First-principles data

Crystal	Space group	System	Method	Remark	Defect formation enthalpy ΔH_f [eV]
LaHfNbN3	P21/m	neutral Nb vacancy, 24-atom cell, from the pure elements	MACE-MPA-0 (machine-learned potential)	-	2.78
zincblende BePo	-	neutral H interstitial (H_{i}), 32-atom cell, Be-rich	rMS-RPBEl	doubtful: it includes the strain energy of another functional's geometry	2.44